[rev-vdW-DF2] decomposition of chemisorbed or physisorbed AlHF to surface-bound AlH and F on Al/Ni-terminated NiAl(110) (remark: this method puts whole depositions too far uphill): energy of reaction with all species adsorbed separately = 0.81 eV
[rev-vdW-DF2//r2SCAN+rVV10] clean W(110), reaction HfCp(NMe2)3 → C11H22HfN3* + H* (by C-H scission; HfCp(NMe2)3 = (cyclopentadienyl)tris(dimethylamido)hafnium) at a full inhibitor layer of methanethiol (bound by MeSH → CH3S* + ½ H2; 8.1 per nm²), 1.48 nm² cell (remark: not checked against measurements; a product has no bond to the surface, and might desorb): reaction energy to the adsorbed products, relative to the separated reactants = 1.29 eV
[optB88-vdW//rev-vdW-DF2] reaction Al(acac)(CH3)2* → Al(acac)(CH3)* + CH3* on Al/Ir-terminated IrAl(110), acac: acetylacetonate (remark: this method puts whole depositions too far uphill; a bond is so stretched that an adsorbate may be little more than its pieces): energy of reaction with all species adsorbed separately = -0.62 eV
[optB88-vdW//r2SCAN+rVV10] pristine TiN(100), reaction [C2H6N]* + Mo(PhEt)2 → [C2H6N]Mo(PhEt)* + PhEt (Mo(PhEt)2 = bis(ethylbenzene)molybdenum) at a full inhibitor layer of bis(dimethylamino)dimethylsilane (bound by SiMe2(NMe2)2 → SiC4H12N* + C2H6N*; 1.1 per nm²), less one molecule per cell,, 1.78 nm² cell (remark: not checked against measurements; a structure isn't fully relaxed): reaction energy to the adsorbed products, relative to the separated reactants = -1.63 eV
[r2SCAN+rVV10] a-SiO₂ with an OH site density of 4.1 sites/nm², reaction OH* + Si(OH)(OtBu)3 → C12H27O4Si* + H2O (Si(OH)(OtBu)3 = tris(tert-butoxy)(hydroxy)silane), 1.45 nm² cell (remark: not checked against measurements; one patch of a glass that a learned potential made; the slab has a lower form): reaction energy to the adsorbed products, relative to the separated reactants = -1.56 eV, reaction energy between isolated reactants and isolated products = -0.79 eV, net reaction energy with reactants and products at infinite separation and the surface annealed = -0.90 eV, desorption energy of the gaseous by-product = 0.77 eV
[rev-vdW-DF2] dissociation of adsorbed Al(CH₃)₂BrCl into adsorbed Al(CH₃)BrCl and CH₃ on the Al-terminated Al₃Ti(110) surface (remark: this method puts whole depositions too far uphill): energy of reaction with all species adsorbed separately = -0.32 eV
[optB88-vdW//r2SCAN+rVV10] clean Ru(0001), reaction Ru(tmm)(CO)3 → Ru(tmm)(CO)2* + CO* (Ru(tmm)(CO)3 = tricarbonyl(trimethylenemethane)ruthenium) at a full inhibitor layer of 3-hexyne (bound by hexyne → C6H9* + ½ H2; 3.2 per nm²), less one molecule per cell,, 1.57 nm² cell (remark: not checked against measurements; the inhibitors move aside, over an unknown barrier): reaction energy to the adsorbed products, relative to the separated reactants = -1.60 eV
[optB88-vdW//rev-vdW-DF2] reaction TiCpCl3* → Ti(cyclo[CCHCHCHCH])Cl3* + H* on Si-terminated C49-TiSi2(021) (axes a < c < b) (remark: this method puts whole depositions too far uphill): energy of reaction with all species adsorbed separately = -0.83 eV
[rev-vdW-DF2//r2SCAN+rVV10] a-Ta₂O₅ with an OH site density of 4.7 sites/nm², reaction O-[C3H9Si]* + Ru(EtCp)2 → O-Ru(EtCp)* + [C3H9Si]EtCp (Ru(EtCp)2 = bis(ethylcyclopentadienyl)ruthenium) at a full inhibitor layer of (dimethylamino)trimethylsilane (bound by SiMe3(NMe2) + H* → SiC3H9* + C2H7N; 3.9 per nm²), less one molecule per cell,, 1.27 nm² cell (remark: not checked against measurements; one patch of a glass that a learned potential made; the slab has a lower form): reaction energy to the adsorbed products, relative to the separated reactants = 2.03 eV, reaction energy between isolated reactants and isolated products = 2.83 eV
[optB88-vdW//rev-vdW-DF2] *CCO → *C2 + *O over Ir(111) (remark: not checked against measurements): energy of reaction with all species adsorbed separately = 1.54 eV
[rev-vdW-DF2] splitting of adsorbed SiHF into adsorbed SiF and one hydrogen adatom on the silicon-terminated (101̄1) plane of hexagonal MoSi₂ (remark: not checked against measurements): energy of reaction with all species adsorbed separately = -0.44 eV
[rev-vdW-DF2//r2SCAN+rVV10] AlN(10-10), with one NH2 on each top Al and one H on each top N, reaction N-H* + HfCl4 → N-HfCl3* + HCl (first ligand exchange), 0.93 nm² cell (remark: not checked against measurements; other bonds change too): energy of the separated products relative to the separated reactants = -0.29 eV, energy of the adsorbed products relative to the separated reactants, before desorption = -1.43 eV, desorption energy of the gaseous product = 1.14 eV